First-principles data

- amorphous InGaZnO4 of low density (4.75 g/cm³), Ga atom (neighbours O at 1.82, 1.83, 1.85 and 1.88 Å; nearest metal Ga at 2.85 Å; 4.77 Å from the defect) at an O vacancy holding one H (charge 0; as H on metal; the missing O was bonded to 2 In and 1 Ga; nearest metals Ga at 1.7 Å, In at 2.7 Å, Zn at 3.3 Å, Ga at 3.3 Å and In at 3.4 Å): r2SCAN meta-GGA (remark: not checked against measurements; a learned potential made the glass; this method's Ga and In couplings were 30 to 70% too small in two measured radicals; the isotropic part lacks core polarization) isotropic ⁶⁹Ga hyperfine coupling 49.5 MHz, principal ⁶⁹Ga hyperfine value (smallest in size) 47.2 MHz, principal ⁶⁹Ga hyperfine value (middle in size) 47.6 MHz, principal ⁶⁹Ga hyperfine value (largest in size) 53.6 MHz
- the gas-phase dissociative ionization e⁻ + Rh(Me-amd)2 → Rh(Me-amd) + Me-amd⁺ (rearranged) + 2 e⁻, Me-amd: N,N'-dimethylacetamidinato: ωB97M-V//ωB97X-D3(BJ) (remark: not checked against measurements; a ground state's spin is unsure) thermochemical threshold energy at 0 K 12.04 eV
- Si–Sn bond cleavage in SiH₂(OH)-SnH₃ (a cluster model of SiGeSn) by F⁻ in aqueous solution, 3 additional explicit water molecules, 1 M etchant, direct pathway without adduct formation: B3LYP-D4/C-PCM (remark: this method missed its lab check; a lower path may exist) Gibbs energy rise at 25 °C (between the two points that set ωB97M-V's barrier) 57.3 kJ/mol
- amorphous GeO2, reaction Ge-O + H2O → Ge-OH + H-O of one molecule with one Ge-O bond, at one 1.76 Å bond picked as typical, with the attacked Ge bonded to 4 O, and the leaving O to 2 Ge at an angle of 126° to the bond, before the molecule comes: r2SCAN+rVV10 (remark: a learned potential made the glass) Bader charge of the attacked Ge 2.48 e, Bader charge of the leaving O -1.26 e
- CH₃CHC* decomposition to CH₂CHC* + H* on the Si termination of C49-TiSi₂(021) in the a < c < b cell setting: optB88-vdW//rev-vdW-DF2 (remark: not checked against measurements) reaction energy (each species adsorbed separately) -0.15 eV
- product-side complex on the gas-phase ligand-exchange pathway from RhCl(CO)₂ + SiH₂I₂ to RhI(CO)₂ + SiH₂ClI, singlet spin state: ωB97M-V//ωB97X-D3(BJ) (remark: not checked against measurements) enthalpy at 298 K relative to the separated reactants -137.5 kJ/mol
- CH₂OH on Al/Co-terminated CoAl(110): optB88-vdW//rev-vdW-DF2 (remark: the same calculation in rev-vdW-DF2 missed its lab check) formation energy (against CH4(g), H2O(g) and H2(g)) 0.88 eV
- non-crystalline Al₂O₃, reaction Al-O + HF → Al-F + H-O of one molecule with one Al-O bond, one scissile bond of 1.85 Å selected for a low-lying transition state, with 5 O around the target Al and 3 Al around the leaving O, whose other bonds are at 92° and 145° to it: transition-state theory on r2SCAN+rVV10 (remark: not checked against measurements; a learned potential made the glass; may be several orders of magnitude too high; the search is unsure in glasses with a metal; the attacked bond doesn't fully break; no tunnelling or back reaction) log10 of the rate constant in s⁻¹ (once the molecule is beside the bond, 25 °C) 11.7, log10 of the rate per bond in s⁻¹ (in equilibrium with the gas at 1 bar, 25 °C) 11.7
- NiCl₂ surface with (101̄4) orientation, reaction Ni* + 2 Cl* + 2 iPrOH(g) → Ni vacancy + Ni(OiPr)2(g) + 2 HCl(g) at a top Ni atom (originally bonded to 5 Cl), 1.44 nm² supercell: rev-vdW-DF2//r2SCAN+rVV10 (remark: r2SCAN+rVV10 missed its lab check on which materials etch) overall reaction energy per atom removed 3.80 eV
- amorphous HfO2 with 6.7 OH per nm², reaction MoCl5 → MoCl4* + Cl* at a full inhibitor layer of acetic acid (bound by AcOH + OH* → C2H3O2* + H2O; 6.7 per nm²), 1.19 nm² cell, gas at 10 Pa: transition-state theory on r2SCAN+rVV10 (remark: not checked against measurements; from a constrained structure, not a true saddle; one patch of a glass that a learned potential made; the final products' energy is unknown; with estimated vibrations) log10 of the net rate per site in s⁻¹, ignoring competing reactions (250 °C) -38.4, log10 of the net rate per site in s⁻¹, ignoring competing reactions (400 °C) -30.3, log10 of the net rate per site in s⁻¹, ignoring competing reactions (550 °C) -25.1
- amorphous In-Ga oxide (In:Ga = 1:1), O atom (neighbours Ga at 1.83 Å (which has 4 O), In at 2.11 Å (6 O), In at 2.12 Å (5 O); 2.74 Å from the defect) at an O vacancy holding one H (charge +1; as H on metal; the missing O was bonded to 2 In and 1 Ga; nearest metals Ga at 1.7 Å, In at 2.1 Å, In at 2.8 Å, Ga at 3.1 Å and Ga at 3.2 Å): r2SCAN meta-GGA (remark: not checked against measurements; a learned potential made the glass; without the cell's charged background, about 0.2 eV higher per unit of positive charge; with the core hole its sign may differ) initial-state O 1s binding-energy shift (relative to its element's mean in the defect-free film) 0.03 eV, initial-state O 1s binding-energy shift (relative to the same atom without the defect) 0.32 eV
- amorphous Si3N4 with 4.3 NH2 and 4.3 NH per nm², reaction N-H* + HfCp(NMe2)3 → N-Hf(C5H5)(NMe2)2* + HNMe2 (HfCp(NMe2)3 = (cyclopentadienyl)tris(dimethylamido)hafnium) at a full inhibitor layer of acetylacetone (enol) (bound by Hacac + NH2* → C5H7O2* + NH3; 3.4 per nm²), 1.16 nm² cell: optB88-vdW//r2SCAN+rVV10 (remark: not checked against measurements; from a constrained structure, not a true saddle; its edge-sharing tetrahedra may be unusually reactive; one patch of a glass that a learned potential made; the slab has a lower form) transition-state energy (relative to the separated reactants) 7.02 eV, activation barrier (from the adsorbed state) 7.89 eV, shift of the transition-state energy by the inhibitor (inhibited less uninhibited surface, each at its best site) 7.63 eV
- gas-phase reaction GeMe2(NMe2)2 → GeMe(NMe2)2 + Me: CCSD(T)//PBE0-D3(BJ) bond dissociation enthalpy at 298 K 327.2 kJ/mol
- otherwise Cl-passivated Si(001)-2×1 surface, reaction SiH3CH3(g) → SiH2CH3* + H* (dissociative adsorption) at the two atoms of one dimer (bare Si and bare Si), 2.36 nm² supercell: r2SCAN+rVV10 zero-point correction to the activation barrier (from the adsorbed state) -0.04 eV, zero-point correction to the transition-state energy (relative to the separated reactants) 0.01 eV, zero-point correction to the adsorption energy before reaction 0.04 eV, zero-point correction to the reaction energy (from the separated reactants to the product) 0.06 eV
- gas-phase dissociative electron attachment e⁻ + ScCl2(NHMe) → ScCl(NHMe) + Cl⁻: B2GP-PLYP-D3(BJ)//ωB97X-D3(BJ) (remark: not checked against measurements) thermochemical threshold energy at 0 K 1.90 eV
- cubic Y₂O₃ [#206], Ir(Y) center, site 8a, first coordination shell 6 × O, average site–O distance 2.28 Å: r2SCAN with HSE06 band edges (remark: spin-orbit coupling matters here, and is left out; less sure for a partly filled d or f shell; the host's gap may be too narrow) transition level above valence band (+3/+2) 1.03 eV, transition level below conduction band (+3/+2) 4.62 eV, transition level above valence band (+2/+1) 1.83 eV, transition level below conduction band (+2/+1) 3.83 eV, transition level above valence band (+1/0) 2.60 eV, transition level below conduction band (+1/0) 3.05 eV
- the gas-phase ion-pair formation e⁻ + AlMe(OMe) → Al(OMe)⁺ + CH3⁻ + e⁻: CCSD(T)//ωB97X-D3(BJ) (remark: not checked against measurements) thermochemical threshold energy at 0 K 10.02 eV
- c-BN, (C(N)–v(N)) defect complex, lowest-energy structure taken separately for each charge: DD-r2SCAN (remark: not checked against measurements) relaxation volume (charge +1, Fermi level at the valence band top) 3.6 Å³, relaxation volume (charge +1, Fermi level at the conduction band bottom) 4.2 Å³, slope of the formation energy with tensile biaxial strain in the (001) plane (charge +1, Fermi level at the valence band top, minimum over orientations) -164 meV/%, slope of the formation energy with tensile biaxial strain in the (001) plane (charge +1, Fermi level at the valence band top, maximum over orientations) -108 meV/%, slope of the formation energy with tensile strain under uniaxial stress along [110] (charge +1, Fermi level at the valence band top, minimum over orientations) -85 meV/%, slope of the formation energy with tensile strain under uniaxial stress along [110] (charge +1, Fermi level at the valence band top, maximum over orientations) -40 meV/%
- gas-phase ion-pair formation e⁻ + ZnCl(StBu) → ZnCl⁻ + StBu⁺ (rearranged) + e⁻: r2SCAN-D4//ωB97X-D3(BJ) (remark: not checked against measurements) thermochemical threshold energy at 0 K 7.53 eV
- the gas-phase dissociation C3F8 → C2F5 + CF3, parent molecule: octafluoropropane: ωB97M-V//ωB97X-D3(BJ) (remark: not checked against measurements) bond dissociation energy at 0 K 4.01 eV
- MoOBr adsorbate on Mo(321): rev-vdW-DF2 (remark: this method missed its lab check; some starts fell apart, so it may be short-lived) adsorption energy (negative if bound) -7.09 eV, formation energy (against Mo(s), HBr(g), H2O(g) and H2(g)) -3.70 eV
- wz-GaN:Zn,Nb with 33.3% Zn and 16.7% Nb as percentages of all cation sites, fully relaxed, single Ga₂₄Zn₁₆Nb₈N₄₈ SQS, single domain: HSE06 hybrid DFT (remark: not checked against measurements) piezoelectric constant e33 1.19 C/m², piezoelectric constant e31 -0.35 C/m², piezoelectric constant e15 -0.13 C/m², piezoelectric constant e31,f of a clamped film -0.82 C/m²
- a free-standing (100) film of 8 cation layers cut from tetragonal (P42/nmc) ZrO2, indexed on a 3.6 × 3.6 × 5.2 Å cell, 2×1 cell, bare: r2SCAN+rVV10 (remark: not checked against measurements; the film left that phase as it relaxed, and what it became depends on the search) mean bond length of O bound to 3 cations (at the surface) 2.15 Å, mean Bader charge of O bound to 3 cations (at the surface) -1.31 e
- W [#229], V_W at a screw dislocation with Burgers vector 1/2⟨111⟩, Burgers vector b = 1/2⟨111⟩, ξ = ⟨111⟩, linear defect density of 1 per 8.2 Å: DFT (PBEsol) (remark: the same calculation in r2SCAN missed its lab check) binding energy to the dislocation (positive if they attract) 0.94 eV
- GaAuMg [#189], r2SCAN lattice parameters and atomic positions: PBEsol + Boltzmann transport with a constant mean free path (remark: the same calculation in r2SCAN missed its lab check; the mean Hall coefficient's sign depends on the scattering that is assumed) ordinary weak-field Hall coefficient at 295 K (negative if electron-like) (field along a) -0.208 ×10⁻¹⁰ m³/C, ordinary weak-field Hall coefficient at 295 K (negative if electron-like) (field along c) -0.139 ×10⁻¹⁰ m³/C, ordinary weak-field Hall coefficient at 295 K (negative if electron-like) (averaged over directions) -0.185 ×10⁻¹⁰ m³/C
- Si dangling bond backed by two Si and one O near the SiO₂/Si₀.₇₅Ge₀.₂₅(001) interface, with the Si₀.₇₅Ge₀.₂₅ strained to Si, d_int = 0.8 Å (in Si₀.₇₅Ge₀.₂₅, from interface #2): HSE06 hybrid DFT (remark: one site in one model; this method missed its lab check) isotropic Si-29 hyperfine coupling of the atom with the most spin (charge state 0) -474.5 MHz
- the reaction MoF5* + SiI3* → MoF4* + SiFI3* on Si-terminated tetragonal MoSi2(112): rev-vdW-DF2 (remark: this method puts whole depositions too far uphill; an adsorbate has partly split) reaction energy (each species adsorbed separately) -0.68 eV
- clean Ru(0001), reaction EtOH → C2H5O* + H* (by C-H scission; EtOH = ethanol), A = 1.01 nm², P = 10 Pa: transition-state theory on rev-vdW-DF2//r2SCAN+rVV10 (remark: this method missed its lab check on sticking probabilities; assumes that the H is carried off) log10 of the net rate per site in s⁻¹, ignoring competing reactions (150 °C) 3.5, log10 of the net rate per site in s⁻¹, ignoring competing reactions (250 °C) 2.8, log10 of the net rate per site in s⁻¹, ignoring competing reactions (350 °C) 2.3, log10 of the net rate per site in s⁻¹, ignoring competing reactions (450 °C) 2.0
- gas-phase reaction W((CH3)3CN)2(N(CH3)2)2 → W(CH3C(CH3)N)((CH3)3CN)(N(CH3)2)2 + CH3: RPBE//PBE0-D3(BJ) (remark: not checked against measurements) reaction enthalpy at 298 K 231.9 kJ/mol
- (101)-oriented alpha-cristobalite SiO₂ with 4.9 Q3 Si-OH surface sites per nm², band of the O-H stretch of weakly hydrogen-bonded OH bonded to Si (2 modes per cell) at the reacting site before the step O-H* + Mo(NtBu)2(NMe2)2 → O-Mo(NtBu)2(NMe2)* + HNMe2, 1.6 nm² surface cell: DFT (PBEsol) (remark: not checked against measurements; rough, from few k-points) infrared intensity (per cell, summed over both in-plane directions) 1100 km/mol
- P42/nmc-phase HfO₂ whose cation sites are 3.12% Ba and whose O sites are 1.56% vacant, the vacancies compensating the dopant, epitaxially strained to the (001) plane of the polar phase at -2% biaxial strain, in its own lowest-energy orientation, single Hf₃₁BaO₆₃ SQS: HSE06 on r2SCAN+rVV10 geometries (remark: the same calculation in r2SCAN+rVV10 missed its lab check; the tetragonal cell is distorted, and is tetragonal only on average) energy relative to the polar Pca21 film 49.3 meV per formula unit
- gas-phase reaction CH4 → CH3 + H: a collision-limit estimate on ωB97M(2)//PBE0-D3(BJ) with Lindemann falloff (remark: not checked against measurements) log10 of an upper bound on the rate constant in s⁻¹ (300 °C, in 100 Pa of N2) -27.0